Computed values

| Crystal | Symmetry | System | Method | Remark | Result |
|---|---|---|---|---|---|
| DyAgSe2 | I41md | - | r2SCANh | 4f levels left out | calculated energy band gap 1.55 eV |
| BaMg2O3 | Immm | (011) facet | r²SCAN | - | surface energy σ 1.02 J m⁻² |
| SrCaLaBiO6 | Pc | - | an optimally tuned hybrid with spin-orbit coupling | - | calculated energy band gap 4.59 eV |
| CaGeTe2 | R-3m | - | r2SCAN+rVV10 | - | atomic volume 29.4 Å³/atom |
| Bi2TeS2 | Pnma | - | HSE | - | calculated minimum direct band gap 1.05 eV |
| Pr2MoB2O9 | P-1 | - | r2SCAN+rVV10 | - | volumetric mass density 5.07 g cm⁻³; energy above the convex hull of competing phases 3 meV/atom |
| RbInTe2 | I4/mcm | - | an independent-particle absorption spectrum (r2SCAN+rVV10, shifted to HSE06's gap) | by direct transitions alone, 0.77 eV above the indirect gap | absorption onset (α = 1 μm⁻¹) 2.61 eV |
| CaY2O4 | Fd-3m | - | HSE | - | calculated minimum direct band gap 5.93 eV; volumetric mass density 4.25 g cm⁻³; energy above the convex hull of competing phases 43 meV/atom |
| Cd2Ge2AsP3 | C2 | (100) facet | r²SCAN | - | surface energy σ 0.76 J m⁻² |
| ordered In0.25Al0.75As | P-43m | - | r2SCANh | - | magnetic moment per atom 0.00 μ_B/atom |
| Tl2Sb3Te6 | C2/m | - | r2SCAN+rVV10 | - | atomic volume 33.7 Å³/atom |
| BeZnGe2As4 | I-4 | - | r²SCAN | - | E_form -0.23 eV/atom |
| ordered CdTe0.75Se0.25 | P-43m | - | strained cells' stresses (r2SCAN+rVV10) | - | longitudinal modulus CL as entered in AMSET 63 GPa |
| Zr6Tc5Au | P-3m1 | (01-13) facet | r²SCAN | - | surface energy σ 2.29 J m⁻² |
| Ruddlesden-Popper Ca3Ru2O7 | - | - | r²SCAN | - | minimum plasma frequency over polarization directions 0.29 eV; Ep,mid/Ep,max of the three principal plasma energies 0.73; total solar absorptance of a smooth, flat surface 71 %; visible light transmittance of a film 10 nm thick 79 %; −ε1/ε2 at 633 nm 0.00; reflectance at 633 nm 15 % |
| ScAlCO | P63mc | - | AMSET without the carriers' screening of phonons (r2SCAN's bands fitted to HSE06's, with spin-orbit coupling) | - | POP share of the total electron scattering rate at 900 K (pure crystal) 97 %; AMSET peak σS² along the most favourable axis divided by σS² along the least favourable axis at equal n-type doping and 900 K 30.1; AMSET-calculated best-axis power factor (PF) at 900 K, maximized over electron concentration 36.8 μW/(cm K²); n-type electrical conductivity from AMSET at a carrier density of 10¹⁹ cm⁻³ and T = 900 K 14 S/cm; electron drift mobility μ computed using AMSET at a carrier density of 10¹⁹ cm⁻³ and 900 K 9 cm2/V·s |
| ordered MgSe0.75S0.25 | R3m | - | Boltzmann equation in r2SCAN | - | r2SCAN BTE coherent share of κ_lat at 300 K 0.97 %; anisotropy factor κ_lat(max)/κ_lat(min) at T = 300 K from the BTE with the r2SCAN meta-GGA 1.48; lattice thermal conductivity along the least conductive direction at 300 K (BTE, r2SCAN) 12.88 W/mK; mean relative spectral width of the phonon modes at 300 K from Boltzmann transport theory at the r²SCAN level 0.71 %; average lattice thermal conductivity at 300 K from the Boltzmann transport equation with r2SCAN 17.02 W/mK; mean phonon thermal conductivity κph at 300 K and 20 nm grain size calculated with the r2SCAN functional 4.28 W/mK |
| NiHfBr6 | R3 | - | r2SCAN+U | - | E_form -1.25 eV/atom |
| Ag2Ga2SeS3 | C2 | - | PBEsol, with the gap widened to HSE06's | - | ion-clamped dielectric constant (Eg increased to the HSE06 value) 6.4; static dielectric constant with the band gap corrected to the HSE06 value 9.5 |
| Pb2SnO4 | P42/mbc | (100) surface | r²SCAN | - | surface energy σ 0.39 J m⁻² |
| Hf6O | R-3 | (0001) surface | r²SCAN | - | work function 4.19 eV |
| chalcopyrite CuAlS2 | I-42d | - | r2SCAN's bands fitted to HSE06's (with spin-orbit coupling) | - | HSE06+SOC band gap of the bands used 3.15 eV |
| BaSrLuBiO6 | F-43m | - | HSE | - | calculated minimum direct band gap 3.59 eV |
| zinc-blende GeSi | F-43m | - | r²SCAN | - | r2SCAN-BTE phonon thermal conductivity at 300 K, maximised over all directions 135.01 W/mK |
| Nb3SeS3 | P63/m | - | r2SCAN+rVV10 | - | E_form -1.21 eV/atom |
| Zr3MnOs2 | P4/mmm | - | r2SCAN, with independent particles | - | imaginary refractive index k of the film at 193 nm 2.77; index of refraction of the film at 193 nm 1.55; absorber thickness for OD = 3 at λ = 193 nm 39 nm |
| AgZnInTe3 | C222 | - | r²SCAN | - | atomic volume 32.1 Å³/atom |
| Cu2MgSiTe4 | I-42m | temperature: 300 | GGA-PBEsol | - | phonon thermal conductivity κph in the best heat-conducting direction at 300 K (Boltzmann transport, PBEsol functional) 5.27 W/mK; PBEsol-BTE mean phonon thermal conductivity at 300 K neglecting phonon-isotope scattering 4.97 W/mK; proportion of heat-carrying phonon scattering caused by 4-phonon interactions at 300 K (Peierls-Boltzmann equation, DFT-PBEsol) 19.8 %; phonon mean free path at 50% cumulative lattice thermal conductivity at 300 K (BTE, PBEsol) 85.7 nm; κL along a at 300 K (PBEsol, phonon BTE) 5.27 W/mK; κph,b (300 K, PBEsol BTE) 5.27 W/mK |
| La3Au3Sb4 | I-43d | temperature: 900, bands: hse06, doping: 19 | Boltzmann transport with scattering in proportion to the density of states (r2SCAN's bands fitted to HSE06's, with spin-orbit coupling) | - | Seebeck coefficient at 900 K and an electron concentration of 10¹⁹ cm⁻³ (scattering rate proportional to the DOS) -290 uV/K; thermopower at 900 K for 10¹⁹ cm⁻³ hole doping with a scattering rate proportional to the density of states 155 uV/K |
| Ba12Pt5Ag | C2/m | - | r2SCAN with the coupling to phonons | - | electronic heat capacity coefficient γel (r2SCAN functional) 26.51 mJ/(mol K²) |
| Tm2O2(CN2) | P-3m1 | temperature: 300 | HSE | - | component of the lattice thermal conductivity tensor along c at 300 K (DFT-HSE06, BTE) 6.38 W/mK |
| Sc6VO12 | R-3 | - | r2SCAN, with independent particles | - | imaginary refractive index k of the film at 248 nm 0.22; index of refraction of the film at 248 nm 2.56 |